Computed values

Q: What does TASK on r²SCAN geometries give for heavily doped InSb (F-43m) with 1.56% substitution of Sb by S ([S] = 2.3×10²⁰ cm⁻³) (regular array of uncharged dopant atoms, r2SCAN+rVV10-optimized cell of the undoped host, spin-orbit effects omitted) (remark: the same calculation in HSE06 missed its lab check; the sampled k-points may miss some valleys)?
A: The rise of the absorption edge (undoped host with as many electrons in jellium) is 0.956 eV, the optical effective mass (undoped host with as many electrons in jellium) is 0.175 m_e and the unscreened plasma energy (undoped host with as many electrons in jellium) is 1.33 eV.

Task: estimate the TASK on r²SCAN geometries result for F-43m ZnTe with [As_Te] = 1.1×10²¹ cm⁻³ (6.25% of Te sites) (regular array of uncharged dopant atoms, r2SCAN+rVV10-optimized cell of the undoped host, spin-orbit effects omitted) (remark: the same calculation in HSE06 missed its lab check).
Answer: rise of the absorption edge (undoped host with as many holes in rigid bands) 0.452 eV, optical effective mass (undoped host with as many holes in rigid bands) 0.537 m_e and unscreened plasma energy (undoped host with as many holes in rigid bands) 1.69 eV

Task: estimate the DFT-r2SCAN result for InSb (F-43m) with Cd on 1.56% of the In sites (2.3×10²⁰ cm⁻³) (periodic array of neutral dopants, at the undoped r2SCAN+rVV10 lattice, no spin-orbit coupling) (remark: the same calculation in HSE06 missed its lab check).
Answer: rise of the absorption edge 0.251 eV, optical effective mass of the holes 0.370 m_e and unscreened plasma energy 0.917 eV

Q: What does LAK on r²SCAN geometries give for GaAlAs2:Si (P-4m2, [Si] = 6.8×10²⁰ cm⁻³, 3.12% of As sites) (ordered alloy supercell, periodic charge-neutral doping, pristine r2SCAN lattice constants, SOC not included) (remark: the same calculation in HSE06 missed its lab check)?
A: The rise of the absorption edge is 0.146 eV, the optical effective mass of the holes is 0.522 m_e and the unscreened plasma energy is 1.34 eV.

Q: What does HSE06 on r²SCAN geometries give for ZnTe (F-43m) with Br on 6.25% of the Te sites (1.1×10²¹ cm⁻³) (periodic array of neutral dopants, at the undoped r2SCAN+rVV10 lattice, no spin-orbit coupling) (remark: this method missed its lab check; the sampled k-points may miss some valleys)?
A: The rise of the absorption edge (undoped host with as many electrons in jellium) is 0.785 eV, the optical effective mass (undoped host with as many electrons in jellium) is 0.275 m_e and the unscreened plasma energy (undoped host with as many electrons in jellium) is 2.36 eV.

Q: What does LAK on r²SCAN geometries give for wurtzite CdS, space group P6₃mc (No. 186), doped with In at 1.39% of the Cd sites (2.8×10^20 cm^-3) (regular array of uncharged dopant atoms, r2SCAN+rVV10-optimized cell of the undoped host, spin-orbit effects omitted) (remark: the same calculation in HSE06 missed its lab check)?
A: The rise of the absorption edge (undoped host with as many electrons in rigid bands) is 0.715 eV, the optical effective mass (undoped host with as many electrons in rigid bands) is 0.317 m_e and the unscreened plasma energy (undoped host with as many electrons in rigid bands) is 1.10 eV.

Q: What does DFT-r2SCAN give for heavily doped GaAs (F-43m) with 3.12% substitution of As by Sn ([Sn] = 6.9×10²⁰ cm⁻³) (periodically repeated neutral dopants, lattice constants fixed at the undoped r2SCAN values, no SOC) (remark: the same calculation in HSE06 missed its lab check)?
A: The rise of the absorption edge (undoped host with as many holes in rigid bands) is 0.417 eV, the optical effective mass (undoped host with as many holes in rigid bands) is 0.409 m_e and the unscreened plasma energy (undoped host with as many holes in rigid bands) is 1.52 eV.

Q: What does LAK on r²SCAN geometries give for Zn2SnO4 (P4122) with In at 1.5×10²¹ cm⁻³ on 6.25% of Zn sites (dopants: neutral and periodic, site neighbors: 6 O, lattice: undoped r2SCAN, site symmetry: 2, SOC: off) (remark: the same calculation in HSE06 missed its lab check; another form is close in energy, and other methods may prefer it)?
A: The rise of the absorption edge (undoped host with as many electrons in rigid bands) is 1.357 eV, the optical effective mass (undoped host with as many electrons in rigid bands) is 0.466 m_e and the unscreened plasma energy (undoped host with as many electrons in rigid bands) is 2.14 eV.

Task: estimate the TASK on r²SCAN geometries result for β-Ga2O3:P (C2/m, [P] = 6.3×10²⁰ cm⁻³, on 1.67% of Ga sites) (neutral dopant in a periodic supercell, site coordinated by 4 O, undoped r2SCAN lattice parameters, C_s site symmetry, without SOC) (remark: the same calculation in HSE06 missed its lab check).
Answer: rise of the absorption edge (undoped host with as many electrons in rigid bands) 1.148 eV, optical effective mass (undoped host with as many electrons in rigid bands) 0.467 m_e and unscreened plasma energy (undoped host with as many electrons in rigid bands) 1.94 eV

Task: estimate the HSE06 on r²SCAN geometries result for c-Ge (Fd-3m) at a substitutional Be doping level of 6.8×10²⁰ cm⁻³ (atomic fraction 1.56%) (non-SOC calculation, ordered array of neutral impurities, host at its undoped r2SCAN lattice constants, conduction band edge defined at L) (remark: this method missed its lab check).
Answer: rise of the absorption edge (undoped host with as many holes in rigid bands) 0.883 eV, optical effective mass (undoped host with as many holes in rigid bands) 0.318 m_e and unscreened plasma energy (undoped host with as many holes in rigid bands) 2.44 eV

Task: estimate the LAK on r²SCAN geometries result for heavily doped InSb (F-43m) with 3.12% substitution of In by Ca ([Ca] = 4.5×10²⁰ cm⁻³) (regular array of uncharged dopant atoms, r2SCAN+rVV10-optimized cell of the undoped host, spin-orbit effects omitted) (remark: the same calculation in HSE06 missed its lab check).
Answer: rise of the absorption edge (undoped host with as many holes in rigid bands) 0.399 eV, optical effective mass (undoped host with as many holes in rigid bands) 0.380 m_e and unscreened plasma energy (undoped host with as many holes in rigid bands) 1.28 eV

Task: estimate the DFT-r2SCAN result for the Fd-3m germanium host with zinc impurities at 3.12% occupancy of the Ge site (1.4×10²¹ cm⁻³) (non-SOC calculation, ordered array of neutral impurities, host at its undoped r2SCAN lattice constants, conduction band edge defined at L) (remark: the same calculation in HSE06 missed its lab check; the Fermi level is uncertain).
Answer: rise of the absorption edge 1.258 eV